compound  system  functional  remark  result
amorphous indium gallium zinc oxide with an atomic ratio of In:Ga:Zn = 3:2:1  In atom (bonded to 6 O at 2.11 to 2.28 Å) (the lower in coupling of 2 such), defect-free, melt-quenched sample 5  LAK on r2SCAN geometries  such values missed their lab check, which had only other elements; a learned potential made the glass  ¹¹⁵In NQCC (C_Q) 82 MHz
non-crystalline In-Zn oxide of metal composition In:Zn = 2:1  In atom (bonded to 6 O; 3.76 Å from the defect) at an O vacancy (charge 0; the missing O was bonded to 3 In; nearest metals In at 1.7 Å, In at 2.3 Å, In at 2.5 Å, In at 3.0 Å and In at 3.2 Å)  HSE06 on r2SCAN geometries  such values missed their lab check, which had only other elements; a learned potential made the glass; the structure isn't a minimum in HSE06  ¹¹⁵In NQCC (C_Q) 148 MHz
amorphous indium gallium zinc oxide with an atomic ratio of In:Ga:Zn = 10:1:1  In atom (bonded to 6 O; to 5 O without the defect; 2.83 Å from the defect) at an O vacancy holding two H (charge +2; as one H on metal and a hydroxyl; the missing O was bonded to 2 Ga and 1 Zn; nearest metals Ga at 1.8 Å, Zn at 1.9 Å, Ga at 2.8 Å, Ga at 3.2 Å and In at 3.5 Å)  LAK on r2SCAN geometries  such values missed their lab check, which had only other elements; a learned potential made the glass  ¹¹⁵In NQCC (C_Q) -327 MHz
non-crystalline In-Ga oxide of metal composition In:Ga = 3:1  In atom (bonded to 6 O; 3.54 Å from the defect) at an O vacancy holding one H (charge +1; as H on metal; the missing O was bonded to 3 In and 1 Ga; nearest metals Ga at 2.0 Å, In at 2.1 Å, In at 2.2 Å, In at 2.4 Å and In at 3.6 Å)  DFT-r2SCAN  such values missed their lab check, which had only other elements; a learned potential made the glass; the sign means little, as η is near 1  ¹¹⁵In NQCC (C_Q) 212 MHz; EFG asymmetry parameter η 0.92
amorphous In2O3  In atom (with a share of the trapped electrons; neighbours O at 2.08, 2.13, 2.17 and 2.59 Å; nearest metal In at 2.89 Å; 1.43 Å from the defect) at an O vacancy with one H 3.3 Å away (charge -1; as H on metal; the missing O was bonded to 3 In; the metals nearest to the vacant site are In at 1.4 Å, In at 1.9 Å, In at 2.3 Å, In at 3.1 Å and In at 3.8 Å)  LAK on r2SCAN geometries  such values missed their lab check, which had only other elements; a learned potential made the glass; metals trap two of the electrons, and in HSE06 such forms are almost never as stable as charge +1  ¹¹⁵In NQCC (C_Q) 247 MHz; EFG asymmetry parameter η 0.76
non-crystalline In-Ga oxide of metal composition In:Ga = 2:1  In atom (bonded to 6 O at 2.11 to 2.22 Å), defect-free, melt-quenched sample 3  r2SCAN with semicore states  such values missed their lab check, which had only other elements; a learned potential made the glass  ¹¹⁵In NQCC (C_Q) 131 MHz
amorphous indium gallium zinc oxide with an atomic ratio of In:Ga:Zn = 4:1:1  In atom (with a share of the trapped electrons; neighbours O at 2.08, 2.18 and 2.32 Å; H at 2.19 Å; nearest metal In at 2.90 Å; 1.64 Å from the defect) at an O vacancy holding one H (charge -1; as H on metal; the missing O was bonded to 4 In; nearest metals In at 1.6 Å, In at 2.0 Å, In at 2.3 Å, In at 2.7 Å and In at 3.8 Å)  HSE06 on r2SCAN geometries  such values missed their lab check, which had only other elements; a learned potential made the glass; it may ionize in a larger cell; metals trap two of the electrons, and in HSE06 such forms are almost never as stable as charge +1  ¹¹⁵In NQCC (C_Q) -283 MHz; EFG asymmetry parameter η 0.60
non-crystalline In-Zn oxide of metal composition In:Zn = 5:1  In atom (with a share of the trapped electrons; neighbours O at 2.12, 2.13, 2.23 and 2.34 Å; nearest metal In at 2.90 Å; 1.53 Å from the defect) at an O vacancy (charge 0; the missing O was bonded to 3 In; nearest metals In at 1.5 Å, In at 1.9 Å, In at 2.7 Å, In at 2.8 Å and Zn at 2.9 Å)  LAK on r2SCAN geometries  such values missed their lab check, which had only other elements; a learned potential made the glass; the sign means little, as η is near 1  ¹¹⁵In NQCC (C_Q) -153 MHz; EFG asymmetry parameter η 0.80
amorphous indium gallium zinc oxide with an atomic ratio of In:Ga:Zn = 2:3:1  In atom (bonded to 6 O at 2.05 to 2.38 Å), defect-free, melt-quenched sample 5  LAK on r2SCAN geometries  such values missed their lab check, which had only other elements; a learned potential made the glass  ¹¹⁵In NQCC (C_Q) 160 MHz
amorphous In-Ga-Zn oxide (In:Ga:Zn = 3:1:1)  In atom (bonded to 5 O; 3.89 Å from the defect) at an O vacancy (charge +2; the missing O was bonded to 2 In and 1 Ga; nearest metals Ga at 1.8 Å, In at 2.0 Å, In at 2.5 Å, In at 3.4 Å and Zn at 3.5 Å)  DFT-r2SCAN  such values missed their lab check, which had only other elements; a learned potential made the glass; includes a lasting rearrangement of the glass  ¹¹⁵In NQCC (C_Q) 198 MHz; EFG asymmetry parameter η 0.87
amorphous In-Ga-Zn oxide (In:Ga:Zn = 3:1:2)  In atom (bonded to 6 O; to 5 O without the defect; 3.85 Å from the defect) at an O vacancy with one H 4.0 Å away (charge -1; as H on metal; the missing O was bonded to 2 In and 2 Zn; the metals nearest to the vacant site are In at 1.3 Å, In at 1.7 Å, In at 2.8 Å, Zn at 3.8 Å and Ga at 3.8 Å)  LAK on r2SCAN geometries  such values missed their lab check, which had only other elements; a learned potential made the glass; metals trap two of the electrons, and in HSE06 such forms are almost never as stable as charge +1  ¹¹⁵In NQCC (C_Q) 183 MHz